Simulation summary

[r2SCAN+rVV10] Ge(111) with one H on each top Ge atom, etch step (*Ge)3Ge(CH3) + HF(g) → (*Ge)2GeF(CH3) + *GeH (HF breaking the Ge-Ge back bond), 1.25 nm² cell: length of the new Ge-F bond in the product = 1.78 Å, length of the new Ge-H bond in the product = 1.53 Å